According to PBE, Ge2N2O (space group Cmc21) has a calculated electronic band gap of 2.68 eV.